Simulation summary

orthorhombic LaNdMn₂As₂Te₂(110) slab [No. 25] by r2SCAN+rVV10 -> surface formation energy 1.17 J m-2
rhombohedral Ca₃Sc₂O₆(101̄0) slab [No. 167] by r2SCAN -> surface formation energy 1.17 J m-2
YCoRu [Imma], (103) surface by r2SCAN -> surface formation energy 1.95 J m-2
rhombohedral LiBi₂OsO₆(101̄1) slab [No. 146] by r2SCAN -> surface formation energy 0.53 J m-2
tetragonal MnFe₈(321) slab [No. 139] by r2SCAN -> surface formation energy 2.57 J m-2
tetragonal Ga₂GeS(102) slab [No. 122] by r2SCAN+rVV10 -> surface formation energy 0.85 J m-2
YNi2Al3 [P6/mmm], (20-21) surface, no spin by r2SCAN -> surface formation energy 1.74 J m-2
tetragonal TaCo₆Ni(001) slab [No. 123] by r2SCAN -> surface formation energy 2.50 J m-2
tetragonal Nb₂Mn(201) slab [No. 136] by r2SCAN -> surface formation energy 2.47 J m-2
hexagonal YMn₃B₂(0001) slab [No. 191] by r2SCAN -> surface formation energy 2.31 J m-2
rhombohedral NiIr(011̄2) slab [No. 166] by r2SCAN -> surface formation energy 2.27 J m-2
nickeline (nickel arsenide), (112̄2) slab, no spin by r2SCAN -> surface formation energy 0.95 J m-2